DFT results

Experimentally, CuO (C2/c) has a work function of 5.34 eV (photoelectric threshold of semiconductor, surface possibly not fully clean). Calculations on CuO (101) (space group P4₂/mmc) (film 7.7 angstroms in thickness) with PBEsol yield a work function of 5.62 eV.
Calculations on YInSi₂O₇ (space group C2) with PBEsol yield an energy of formation of -2.84 eV per atom.
With MACE-MPA-0+D3(BJ) (machine-learned potential), we obtain for neutral interstitial O in HfGeO₄ (space group Cmmm) (24-atom cell, μi = μi(pure element)) a defect formation energy of 1.42 eV.
Calculations on the (001) surface of MnS2 (space group Pa-3) (5.5 Å film) with PBE yield a net moment of 1.00 μB per atom.
In experiments on PbWO4 (I41/a), the electronic permittivity is 4.3 (single crystal, in the basal plane, 293 K, infrared reflectivity oscillator fit), the refractive index is 2.269 (stolzite, at 589 nm) and the size of the birefringence is 0.08 (stolzite, at 589 nm). Calculations on scheelite-type PbWO4 (space group I41/a) with PBEsol yield a mean electronic relative permittivity of 5.117, a long-wavelength refractive index (mean over directions) of 2.262 and a birefringence (extraordinary less ordinary index) of -0.073.
Calculations on a neutral Te-site vacancy (site 4 of 4) in a sheet of Bi₂Sb₂SeSTe₄ (20-atom supercell) with RPBE+D3 (remark: doubtful) yield an ionization potential of 5.19 eV.
With PBEsol, we obtain for a Sn-on-Al substitution (next to 8 Al, 3 Hf and 1 Nb) in HfNbAl₆ (space group C2/m) (substitution level 1/18) (remark: doubtful: it includes the strain energy of another functional's geometry) a substitution energy of 0.31 eV.
With LDA, we obtain for GaAlNP (112̄0) (space group P3m1) (film 8.9 angstroms in thickness) (remark: doubtful: it includes the strain energy of another functional's geometry) a surface energy of 0.57 J/m².
Calculations on 3R-TaS2 (space group R3m) with PBE+D3(BJ) yield a density of states within about 0.2 eV of the Fermi level of 0.728 states/eV per atom and a mean Fermi velocity of 2.789 10⁵ m/s.
Calculations on the (100) surface of tetragonal SrTiO3 (space group I4/mcm) (11.1 Å film) with PBE yield a mean distance to the nearest neighbour of 2.005 Å, a distance between the film's outermost nuclei of 10.43 Å and a shortest distance between two atoms of 1.770 Å.
When Se (P3221) is measured, the band gap is 1.74 eV. With HSE06@PBE, we obtain for trigonal Se (space group P3221) a theoretical band gap of 0.97 eV.
Calculations on C54 TiGe₂ with PBEsol yield a density of states within about 0.2 eV of the Fermi level of 0.345 states/eV per atom.
With r2SCAN, we obtain for the (110) surface of RhAl3 (space group P4/mmm) (10.1 Å film) (remark: doubtful: it includes the strain energy of another functional's geometry) a surface energy of 1.65 J/m².
With r2SCAN, we obtain for a H-on-C substitution in CSi₃ (space group R3̄m) (substitution level 1/8) (remark: doubtful) a density of states within about 0.4 eV of the Fermi level of 0.169 states/eV per atom.
Calculations on CoC₂N₂S₂ (space group C2/m) with rev-vdW-DF2 yield a net moment of 0.14 μB per atom.
Calculations on FeCoPd₂ (110) (space group Pmmm) (film 8.8 angstroms in thickness) with PBE yield a net moment of 1.41 μB per atom.